DFT results

When the (11-20) surface of hcp Ag in P63/mmc (8.8 Å film) is calculated with GGA-PBE (remark: doubtful), the density of electronic states g(E) within roughly 0.2 eV on either side of the Fermi level is 0.203 states/eV per atom. When a neutral Si vacancy defect (Vac_Si) in titanium orthosilicate in Cmmm (under -2% of biaxial strain in the (001) plane (on the ordered crystal's own axes), 24-atom cell, from the pure elements) is calculated with PET-OMat-S+D3(BJ) (machine-learned potential), the E_f is 13.04 eV. We ran GGA-PBEsol on B2 MgSc in Pm-3m and found that its density of electronic states g(E) within roughly 0.4 eV on either side of the Fermi level is 1.114 states/eV per atom. When a neutral Cd vacancy defect (Vac_Cd) (site 1 of 4) in MnCd4S5 in Cm (30-atom cell, from the pure elements) is calculated with MACE-MPA-0+D3(BJ) (machine-learned potential), the E_f is 2.52 eV. We ran BLYP on the (001) surface plane of delta′-dititanium nitride in I4_1/amd (4.4 Å film) and found that its density of electronic states g(E) within roughly 0.2 eV on either side of the Fermi level is 0.613 states/eV per atom. In experiments on InAs (zincblende, F-43m), the work function is 4.55 eV. We ran GGA-PBE on the (001) surface plane of rock-salt indium arsenide (14.4 Å film) and found that its electron work function is 4.57 eV. When a neutral Se interstitial in Mo2S3Se in Pmm2 (24-atom cell, from the pure elements) is calculated with DFT-LDA (remark: doubtful: it includes the strain energy of another functional's geometry), the E_f is 2.33 eV. When Ge substituting for P (site 3 of 3) in In3Ga2P3As2 in Cm (1 in 9) is calculated with GGA-PBE, the unit-cell edge length a is 13.82 Å, the lattice constant b is 4.141 Å, the lattice parameter c is 10.22 Å, the avg. dopant–NN distance (4 neighbors) is 2.563 Å and the lattice volume change on a per-atom basis is 0.800 %.